Within r2SCAN, Hf4TaSb4 [No. 87] is found to have a D_calc of 10.48 g/cm^3, an average nearest-neighbor distance of 2.910 Å, a lattice constant a of 10.76 Å, a unit cell dimension c of 3.784 Å, an average distance between Hf and its 12 nearest neighbours of 3.204 Å and an average distance between Ta and its 12 nearest neighbours of 3.063 Å.
MgTa4Rh5 [No. 123] was studied in PBEsol, where its formation energy equals -0.48 eV atom⁻¹.
Within PBEsol, the (101) surface of Zr4NiP [P4/mcc] (8.1 Å film) is found to have an electronic DOS in a window of about ±0.2 eV centered on the Fermi energy of 1.021 states/eV per atom.
A Mo atom occupying a Bi lattice site in Cu3BiS4 [No. 31] (1 in 4) was studied in r2SCAN, where its lattice constant a equals 7.537 Å, its cell parameter along the b axis equals 6.539 Å, its unit cell dimension c equals 6.359 Å, its mean dopant-site bond length (CN = 4) equals 2.298 Å and its per-atom volume change ΔV/V_0 equals -2.856 %.
The (110) surface of Hf2Ru [P4/mmm] (4.5 Å film) was studied in LDA (remark: doubtful: it includes the strain energy of another functional's geometry), where its E_surf equals 2.18 J m-2.
Ca2SnSe4 [No. 65] was studied in r2SCAN, where its lattice constant a equals 8.485 Å, its cell parameter along the b axis equals 11.81 Å and its unit cell dimension c equals 4.024 Å.
NbWMoS6 [No. 156] was studied in LDA, where its electronic DOS in a window of about ±0.4 eV centered on the Fermi energy equals 0.260 states/eV per atom.
V5Ge (010) [No. 65] (6.1 Å film) was studied in HSE06, where its WF equals 4.88 eV.
Within r2SCAN, LiMgCl2Br (010) [No. 11] (5.6 Å film) is found to have an ionization potential (IP) of 7.38 eV.
Within Stillinger-Weber (force field), ordered Zn0.5Cd0.5S0.25Se0.25Te0.5 [No. 38] is found to have a bulk modulus K of 60 GPa.
Within PBEsol+DMFT, LaIrNi2 (11-20) [No. 160] (8.4 Å film) is found to have a theoretical band-gap energy of 0.00 eV.
The (100) surface of ZnAlNO [Pca21] (13.7 Å film) was studied in r2SCAN+D3(BJ)-ATM, where its electron affinity (EA) equals 3.48 eV.
Hf4GeSi [P4/mcc] was studied in PBEsol, where its lowest zone-center optical phonon frequency (negative if imaginary) equals 98.82 1/cm.
The (100) surface of HfMoO4 [Cmmm] (13.4 Å film) was studied in HSE06, where its ionization potential (IP) equals 5.47 eV.
Within HSE06, a (001) film of NiSi (about 8 Å thick, with Co for the outermost Ni) is found to have a WF of 4.64 eV.
The (110) surface of TiSnS3Se [Imm2] (15.1 Å film) was studied in r2SCAN+SOC, where its ionization potential (IP) equals 6.21 eV.
Within optPBE-vdW, Na2TlAs (010) [No. 11] (9.1 Å film) is found to have a theoretical band-gap energy of 0.29 eV.
Within HSE06, an O atom occupying a C lattice site (5-fold site) in α-Mg2C3 (16.7% O) is found to have a lattice constant a of 5.535 Å, a cell parameter along the b axis of 6.438 Å, a unit cell dimension c of 3.597 Å, a mean shortest interatomic distance from the doping site of 1.992 Å and a per-atom volume change ΔV/V_0 of 1.348 %.
Within PBEsol+D3(BJ), ordered HgS0.5Te0.5 (110) [No. 122] (8.8 Å film) is found to have an electron affinity (EA) of 4.41 eV.
Within HSE06, ordered Sn0.2Ge0.8S0.4Te0.6 [No. 160] is found to have a theoretical band-gap energy of 0.62 eV.
Within HSE06, FeIr5 (010) [No. 8] (6.8 Å film) is found to have an electronic DOS in a window of about ±0.2 eV centered on the Fermi energy of 0.582 states/eV per atom, a spin polarization ratio near the Fermi energy of -13.28 % and a largest on-site spin moment of 3.664 μ_B.
NiCuAl2 [No. 225] was studied in LDA (remark: doubtful: it includes the strain energy of another functional's geometry), where its formation energy equals -0.47 eV atom⁻¹.
Na2GaF5 [No. 12] was studied in HSE06, where its atomic volume equals 13.3 Å³ per atom.
A neutral Li monovacancy in LiSr3TaO6 [No. 167] (44-atom cell) was studied in DD-RSH-CAM, where its theoretical HOMO-LUMO gap equals 0.000 eV, its net μ_spin per cell equals 1 μ_B and its largest on-site spin moment equals 0.186 μ_B.